DFT results

crystal, symmetry, functional, DOS at the Fermi level [per eV per atom]
LaPt2In, P63/mmc, r2SCAN, 0.49
Sc6Sb5Te, C2/m, r2SCAN+rVV10, 0.23
orthorhombic Ba4Au2In, #65, r2SCAN, 0.89
trigonal Hf2Cu4ZnAl, #164, r2SCAN, 0.35
orthorhombic Pd3Pt2Zn, #65, r2SCAN, 0.87
tetragonal FeRu4Al5, #123, r2SCAN, 0.53
LaY3Ga2, Pmc21, r2SCAN, 0.57
hexagonal MnRuP, #189, r2SCAN, 0.27
monoclinic Y2InSi, #11, r2SCAN, 0.64
Mg4ZnGa2, R-3m, r2SCAN, 0.36
tetragonal Sr2Ag4Sn3Ge, #115, r2SCAN, 0.40
orthorhombic Ti3Si, #59, r2SCAN, 0.61
tetragonal RhPd2Ga3, #123, r2SCAN, 0.34
trigonal YZr3Zn8, #156, r2SCAN, 0.51
orthorhombic LaPd5As2, #71, r2SCAN, 0.56
monoclinic Sr3Au2Ga4, #12, r2SCAN, 0.46
rhombohedral PtAu3, #166, r2SCAN, 0.37
orthorhombic BaCuSn2S4, #63, r2SCAN, 0.28
Ca5AuZn2, I4/mcm, r2SCAN, 0.81
monoclinic Ba12RhPd5, #12, r2SCAN+rVV10, 0.34
rhombohedral SrLa3Ir8, #160, r2SCAN, 0.82
tetragonal ZnIn3, #123, r2SCAN, 0.37
orthorhombic MgRh3In2, #65, r2SCAN, 0.25
monoclinic Y6Bi3SbTe2, #12, r2SCAN+rVV10, 0.31
AgPd3O6, Cmmm, r2SCAN, 0.20
tetragonal PdCrO4, #109, r2SCAN, 0.20
hexagonal ZnC, #194, r2SCAN+rVV10, 0.14
cubic ScMgPdAl, #216, r2SCAN, 0.23
monoclinic Sc3Zn2Al4, #12, r2SCAN, 0.47
NaAgRhF6, P42nm, r2SCAN, 0.34
UAs2, Pnma, r2SCAN, 0.36
orthorhombic TiRu6Si5, #65, r2SCAN, 0.097